First-principles data

Crystal; System; Functional; Remark; Energy of segregation from the same kind of site in bulk CuAl₂ to the most stable site (negative if bound) [eV]
Cl substituting for Al at the Σ5 (310)[001] symmetric tilt grain boundary in θ-CuAl2; GB solute coverage = 1.1 atoms nm⁻²; RPBE; "not checked against measurements; may include another fault beside the boundary"; -1.19